Calculated properties

When CH3CH(CH3)OH(ads) → CH3CH(CH2)OH(ads) + H(ads) on MeCp-covered Ru(0001) (1.9 MeCp/nm²) (1.59 nm² surface supercell) is calculated with r²SCAN+rVV10//rev-vdW-DF2 (remark: the same calculation in rev-vdW-DF2 missed its lab check on clean surfaces' barriers; any barrier to entering the layer is left out), the energy of the activated complex relative to the reactant in the gas phase is -0.21 eV.
When the reaction Rh(Me-amd)(CO)2* → Rh(CH3NC(CH3)NCH2)(CO)2* + H* on Rh(111) precovered with 10.2 H per nm² (1.57 nm² cell, Me-amd: N,N'-dimethylacetamidinate) is calculated with rev-vdW-DF2 (remark: this method missed its lab check on clean surfaces' barriers), the energy of the activated complex relative to the reactant in the gas phase is -2.50 eV and the ΔE_TS relative to the clean surface (gas-phase reference for both) is 0.36 eV.
When MoO2F2* → MoOF2* + O* on Mo(110) precovered with 10.7 NH/nm² (1.12 nm² surface supercell) is calculated with r²SCAN+rVV10//rev-vdW-DF2 (remark: the same calculation in rev-vdW-DF2 missed its lab check on clean surfaces' barriers; the barrier may be too high, as the path starts above the reactants' lowest state; the saddle has no imaginary mode on a rigid slab; the layer rearranges into a higher form than its reference, and a lower one may exist; the saddle is mainly another motion than the bond's breaking), the energy of the activated complex relative to the reactant in the gas phase is -2.38 eV.
We ran r²SCAN+rVV10//rev-vdW-DF2 on NH3(ads) → NH2(ads) + H(ads) on MeCp-covered Ir(211) (1.6 MeCp/nm²) (1.82 nm² surface supercell) (remark: the same calculation in rev-vdW-DF2 missed its lab check on clean surfaces' barriers; any barrier to entering the layer is left out) and found that its energy of the activated complex relative to the reactant in the gas phase is -0.33 eV.
We ran optB88-vdW//rev-vdW-DF2 on HF(ad) → F(ad) + H(ad) on the Si-terminated tetragonal MoSi2(112) slab pre-dosed with 16.9 F per nm² (1.24 nm² surface supercell) (remark: the same calculation in rev-vdW-DF2 missed its lab check on clean surfaces' barriers; the layer has a lower arrangement that the search missed; the barrier may be too high, as the path starts above the reactants' lowest state; the surface itself rearranges; the layer rearranges into a higher form than its reference, and a lower one may exist; may include a further rebuilding of the surface) and found that its energy of the activated complex relative to the reactant in the gas phase is 0.88 eV and its ΔE_TS relative to the clean surface (gas-phase reference for both) is 0.79 eV.
We ran rev-vdW-DF2 on the reaction SiH3N(CH3)2* → SiH2N(CH3)2* + H* on Ni/Si-terminated NiSi(111) precovered with 3.5 N(CH3)2 per nm² (1.16 nm² cell) (remark: this method missed its lab check on clean surfaces' barriers; the barrier may be far too high, as the path may not begin at the reactant's lowest pose; getting through the layer probably has a higher barrier) and found that its energy of the activated complex relative to the reactant in the gas phase is 0.10 eV.
When the reaction Cu(Me-amd)* → Cu* + Me-amd* on Al-terminated θ-CuAl2(001) precovered with 6.2 C2H5 per nm² (1.46 nm² cell, Me-amd: N,N'-dimethylacetamidinate) is calculated with optB88-vdW//rev-vdW-DF2 (remark: the same calculation in rev-vdW-DF2 missed its lab check on clean surfaces' barriers; the layer has a lower arrangement that the search missed; the barrier may be far too high, as the path may not begin at the reactant's lowest pose; the saddle has no imaginary mode on a rigid slab; the surface itself rearranges), the energy of the activated complex relative to the reactant in the gas phase is -2.31 eV.